First-principles data

N2 O7 Zr1 (P2₁/c, No. 14) by r2SCAN+rVV10 -> V/N 12.3 Å³/atom
Cu4 I2 O1 (P222, No. 16) by r2SCAN+rVV10 -> E_f -0.25 eV/atom
Co2 Mn1 Ta1 (Fm3̄m, No. 225) by r2SCAN -> calculated density 11.16 g/cm^3, energy above the convex hull of competing phases -88 meV/atom, crystal binding energy relative to isolated atoms 5.45 eV/atom, Fermi-level density of states 0.49 per eV per atom
Li1 O3 V2 (C2/m, No. 12) by r2SCAN+U -> current spin polarization along the optimal direction 0.00 %, maximal altermagnetic spin-splitting energy 0.00 eV, average altermagnetic spin splitting 0.000 eV